DFT results

Within r²SCAN, ordered Ga₀.₅Al₀.₅P in Pmn2₁, orthorhombic is found to have a ρ of 3.225 g/cc, a mean nearest-neighbour distance of 2.364 Å, a unit-cell edge length a of 3.855 Å, a lattice parameter b of 6.677 Å, a c-axis length of 6.348 Å and a mean distance d_avg of the 4 nearest atoms from the P site of 2.367 Å.
YAuSTe in R-3m, rhombohedral was studied in HSE06, where its ρ equals 7.295 g/cc, its mean nearest-neighbour distance equals 2.748 Å, its unit-cell edge length a equals 4.491 Å, its c-axis length equals 34.84 Å and its mean distance d_avg of the 4 nearest atoms from the Au site equals 2.874 Å.
W₂MoPt in Pmmm, orthorhombic was studied in r²SCAN, where its ρ equals 17.44 g/cc, its mean nearest-neighbour distance equals 2.681 Å, its unit-cell edge length a equals 2.681 Å, its lattice parameter b equals 4.117 Å, its c-axis length equals 5.681 Å and its mean distance d_avg of the 12 nearest atoms from the Mo site equals 2.818 Å.
NbAu in Pmma, orthorhombic was studied in r²SCAN, where its ρ equals 13.90 g/cc, its mean nearest-neighbour distance equals 2.861 Å, its unit-cell edge length a equals 4.690 Å, its lattice parameter b equals 2.861 Å, its c-axis length equals 5.161 Å and its mean distance d_avg of the 12 nearest atoms from the Au site equals 2.903 Å.
Within r²SCAN, AgCuTl₂S₄ in I-4, tetragonal is found to have a ρ of 6.141 g/cc, a mean nearest-neighbour distance of 2.396 Å, a unit-cell edge length a of 5.737 Å, a c-axis length of 11.64 Å and a mean distance d_avg of the 4 nearest atoms from the Tl site of 2.588 Å.
Within rVV10, Zr₂VSe₃Te₃ in P3m1, trigonal is found to have a ρ of 5.814 g/cc, a mean nearest-neighbour distance of 2.755 Å, a unit-cell edge length a of 3.820 Å, a c-axis length of 19.28 Å and a mean distance d_avg of the 6 nearest atoms from the V site of 2.761 Å.
TiNb₅N₆ in R32, rhombohedral was studied in r²SCAN, where its ρ equals 7.742 g/cc, its mean nearest-neighbour distance equals 2.206 Å, its unit-cell edge length a equals 5.097 Å, its c-axis length equals 17.06 Å and its mean distance d_avg of the 6 nearest atoms from the Ti site equals 2.206 Å.
Within r²SCAN, SrCu₄P₂ in R-3m, rhombohedral is found to have a ρ of 6.129 g/cc, a mean nearest-neighbour distance of 2.449 Å, a unit-cell edge length a of 4.032 Å, a c-axis length of 23.31 Å and a mean distance d_avg of the 14 nearest atoms from the Sr site of 3.240 Å.
Within r²SCAN, HfAu₅Al₄ in P4/mmm, tetragonal is found to have a ρ of 12.64 g/cc, a mean nearest-neighbour distance of 2.756 Å, a unit-cell edge length a of 3.258 Å, a c-axis length of 15.73 Å and an average distance from the Au site to the atoms in its nearest-neighbour shell of 2.933 Å.
K₃TlBr₄ in Pm-3m, cubic was studied in r²SCAN, where its ρ equals 3.656 g/cc, its mean nearest-neighbour distance equals 3.314 Å, its unit-cell edge length a equals 6.629 Å, its average distance d_avg from K to the 6 nearest atoms equals 3.314 Å and its average distance d_avg from Tl to the 6 nearest atoms equals 3.314 Å.
Within r²SCAN, TaVNbRu in Imma, orthorhombic is found to have a ρ of 11.35 g/cc, a mean nearest-neighbour distance of 2.725 Å, a unit-cell edge length a of 6.268 Å, a lattice parameter b of 6.316 Å, a c-axis length of 6.293 Å and an average distance d_avg from Ta to the 8 nearest atoms of 2.725 Å.
W₂Ru in Cmmm, orthorhombic was studied in r²SCAN, where its ρ equals 17.00 g/cc, its mean nearest-neighbour distance equals 2.656 Å, its unit-cell edge length a equals 4.414 Å, its lattice parameter b equals 13.52 Å, its c-axis length equals 3.070 Å and its mean distance d_avg of the 8 nearest atoms from the Ru site equals 2.742 Å.
Within PBEsol, Ag₂SOH₂ in Pmn2₁, orthorhombic is found to have a ρ of 5.350 g/cc, a mean nearest-neighbour distance of 1.519 Å, a unit-cell edge length a of 6.179 Å, a lattice parameter b of 5.385 Å, a c-axis length of 4.958 Å and a mean distance d_avg of the 2 nearest atoms from the Ag site of 2.305 Å.
Within r²SCAN, HfTi₂GeO₈ in Immm, orthorhombic is found to have a ρ of 6.157 g/cc, a mean nearest-neighbour distance of 1.931 Å, a unit-cell edge length a of 6.030 Å, a lattice parameter b of 6.478 Å, a c-axis length of 6.557 Å and a mean distance d_avg of the 6 nearest atoms from the Ti site of 1.966 Å.
KNaGa2Si2 in P4mm was studied in r²SCAN, where its ρ equals 3.049 g/cc, its mean nearest-neighbour distance equals 2.785 Å, its unit-cell edge length a equals 4.181 Å, its c-axis length equals 8.031 Å and its mean distance d_avg of the 4 nearest atoms from the Ga site equals 2.584 Å.
Within r²SCAN, ordered Al₀.₅Ga₀.₅N in Cm, monoclinic is found to have a ρ of 4.747 g/cc, a mean nearest-neighbour distance of 1.902 Å, a unit-cell edge length a of 11.55 Å, a lattice parameter b of 3.146 Å, a c-axis length of 5.445 Å and a β (conventional cell) of 118.1 degrees.
Within r²SCAN, Zr3Pt4As4 in I-42m is found to have a ρ of 9.815 g/cc, a mean nearest-neighbour distance of 2.627 Å, a unit-cell edge length a of 6.163 Å, a c-axis length of 12.06 Å and an average distance from the As site to the atoms in its nearest-neighbour shell of 2.784 Å.
Within r²SCAN, Ag₂TlGaO₄ in P-3m1, trigonal is found to have a ρ of 8.250 g/cc, a mean nearest-neighbour distance of 2.090 Å, a unit-cell edge length a of 3.175 Å, a c-axis length of 12.77 Å and a mean distance d_avg of the 6 nearest atoms from the Tl site of 2.231 Å.
NbTa₂Ge₂Si₄ in C222, orthorhombic was studied in r²SCAN, where its ρ equals 8.769 g/cc, its mean nearest-neighbour distance equals 2.572 Å, its unit-cell edge length a equals 4.839 Å, its lattice parameter b equals 8.410 Å, its c-axis length equals 6.630 Å and its mean distance d_avg of the 10 nearest atoms from the Nb site equals 2.732 Å.
Within r²SCAN, ordered In₀.₅Al₀.₅P₀.₂₅As₀.₇₅ in Cm, monoclinic is found to have a ρ of 4.498 g/cc, a mean nearest-neighbour distance of 2.488 Å, a unit-cell edge length a of 15.35 Å, a lattice parameter b of 4.113 Å, a c-axis length of 7.121 Å and a β (conventional cell) of 117.6 degrees.
LuGaO₃ in R32, rhombohedral was studied in r²SCAN, where its ρ equals 8.376 g/cc, its mean nearest-neighbour distance equals 2.047 Å, its unit-cell edge length a equals 5.323 Å, its c-axis length equals 14.19 Å and its mean distance d_avg of the 6 nearest atoms from the Lu site equals 2.218 Å. In experiments on LuGaO3 (phase not stated), the density is 8.8 g/cm³.
TaRe in Pm-3m, cubic was studied in r²SCAN, where its ρ equals 18.86 g/cc, its mean nearest-neighbour distance equals 2.759 Å, its unit-cell edge length a equals 3.186 Å and its mean distance d_avg of the 8 nearest atoms from the Ta site equals 2.759 Å.
MgRuO₄Cl in C2/m, monoclinic was studied in r²SCAN, where its ρ equals 3.079 g/cc, its mean nearest-neighbour distance equals 1.870 Å, its lattice parameter b equals 6.949 Å, its c-axis length equals 8.919 Å and its average distance d_avg from Cl to the 2 nearest atoms equals 2.413 Å.
SrLaPd₂ in P4/mmm, tetragonal was studied in r²SCAN, where its ρ equals 7.182 g/cc, its mean nearest-neighbour distance equals 3.142 Å, its unit-cell edge length a equals 3.716 Å, its c-axis length equals 7.355 Å and its mean distance d_avg of the 14 nearest atoms from the Sr site equals 3.505 Å.
Within PBEsol, KO2Cl in C2/c is found to have a ρ of 2.136 g/cc, a mean nearest-neighbour distance of 1.859 Å, a unit-cell edge length a of 7.142 Å, a lattice parameter b of 7.067 Å, a c-axis length of 7.171 Å and a β (conventional cell) of 113.7 degrees.
Mg3Zn3SeTe5 in P3m1 was studied in r²SCAN, where its ρ equals 4.542 g/cc, its mean nearest-neighbour distance equals 2.660 Å, its unit-cell edge length a equals 4.377 Å, its c-axis length equals 21.73 Å and its mean distance d_avg of the 4 nearest atoms from the Mg site equals 2.738 Å.
Within r²SCAN, Ti₂CSb in P6₃/mmc, hexagonal is found to have a ρ of 6.384 g/cc, a mean nearest-neighbour distance of 2.343 Å, a unit-cell edge length a of 3.241 Å, a c-axis length of 13.12 Å and a mean distance d_avg of the 3 nearest atoms from the Ti site of 2.162 Å.
Within r²SCAN, MoW₂Rh₅ in Amm2, orthorhombic is found to have a ρ of 14.20 g/cc, a mean nearest-neighbour distance of 2.695 Å, a unit-cell edge length a of 4.380 Å, a lattice parameter b of 5.462 Å, a c-axis length of 9.566 Å and an average distance d_avg from Mo to the 12 nearest atoms of 2.730 Å.
Ir4P4TeSe3 in R3 was studied in HSE06, where its ρ equals 10.37 g/cc, its mean nearest-neighbour distance equals 2.350 Å, its unit-cell edge length a equals 8.325 Å, its c-axis length equals 10.06 Å and its mean distance d_avg of the 4 nearest atoms from the P site equals 2.367 Å.
MgTiZrPd in Cmm2 was studied in r²SCAN, where its ρ equals 5.945 g/cc, its mean nearest-neighbour distance equals 2.783 Å and its average distance d_avg from Ti to the 13 nearest atoms equals 2.938 Å.
Within r²SCAN, LuSeF in P4/nmm, tetragonal is found to have a ρ of 8.959 g/cc, a mean nearest-neighbour distance of 2.571 Å, a unit-cell edge length a of 3.790 Å, a c-axis length of 7.043 Å and a mean distance d_avg of the 4 nearest atoms from the Lu site of 2.430 Å.
Ga₂Al₃P₃Bi₂ in Imm2, orthorhombic was studied in r²SCAN, where its ρ equals 4.970 g/cc, its mean nearest-neighbour distance equals 2.447 Å, its unit-cell edge length a equals 4.100 Å, its lattice parameter b equals 20.49 Å, its c-axis length equals 5.815 Å and its mean distance d_avg of the 4 nearest atoms from the Bi site equals 2.684 Å.